First-principles data

Calculations on an ordered monolayer of the carboxylic acid C13H23F3O2 (R-COOH → RCOO* + ½ H2, R = 12,12,12-trifluorododecyl) on unmodified nickel (111) (4.81 molecules/nm², 1 per cell) with BEEF-vdW on rev-vdW-DF2 geometries (remark: not checked against measurements) yield a reaction energy per molecule (from the uncoated surface and the gas, negative if favourable) of -1.32 eV and a work function of the uncoated surface of 5.28 eV. With BEEF-vdW on rev-vdW-DF2 geometries, we obtain for an ordered monolayer of the carboxylic acid C9H18O2 (R-COOH → RCOO* + ½ H2, R = octyl) on unmodified tungsten (110) (4.72 molecules/nm², 1 per cell) (remark: not checked against measurements; a carboxylate has bent over, and binds through its carbon too) a reaction energy per molecule (from the uncoated surface and the gas, negative if favourable) of -2.06 eV. Calculations on an ordered monolayer of the aminosilane C10H16F9NSi (O-H* + R-SiMe2(NMe2) → O-SiMe2R* + HNMe2, R = 1H,1H,2H,2H-perfluorohexyl) on 4H-SiC(0001), with one OH on each top Si atom (3.05 molecules/nm², 1 per cell) with BEEF-vdW on rev-vdW-DF2 geometries (remark: not checked against measurements; on the hexagonally stacked one of this polytype's two terraces) yield a reaction energy per molecule (from the uncoated surface and the gas, negative if favourable) of -0.32 eV. Calculations on an ordered monolayer of the thiol C6HF5S (R-SH → RS* + ½ H2, R = pentafluorophenyl) on bare Cu(100) (3.94 molecules per nm², 2 per cell) with r2SCAN+rVV10 on rev-vdW-DF2 geometries (remark: not checked against measurements; without the metal adatoms that real thiolates bind) yield a reaction energy per molecule (from the uncoated surface and the gas, negative if favourable) of -2.18 eV.